Within HISS, an N dangling bond (backed by three Ga) with added OH near the interface of Si3N4 on the polar faces of GaN (1.0 Å inside GaN from interface 2, Si<sub>3</sub>N<sub>4</sub>/GaN on the (000-1) N face) (remark: one site in one model; the site was built around H, so may be tight; a lower structure may be missing; its depth differs with its charge; not checked against measurements) is found to have a binding energy (positive if bound) relative to a free OH radical, Fermi level at the VBM of GaN of 2.76 eV.